trigonal Sc3TiSn2N2 in P3m1 | LDA | calculated band-gap energy 0.00 eV